{"compound": "BiSbSe2Te", "space_group": "No. 10", "system": "nanosheet, 1 layer", "method": "PET-OMat-S+D3(BJ) (machine-learned potential)", "energy of formation [eV/atom]": -0.19}